{"formula": "Si vacancy with added H near the interface of amorphous SiO2 on amorphous InGaZnO4", "case": "1.8 Å into the a-SiO2 from interface 1", "xc": "TASK", "remark": "one site in one model; one charge is only metastable; the passivant doesn't stay bonded at the defect; includes a wider rearrangement of the stack; its depth differs with its charge; a broken-symmetry spin state; the same calculation in HSE06 missed its lab check", "(+3/+2) charge transition level above the VBM of amorphous InGaZnO4 [eV]": -0.65}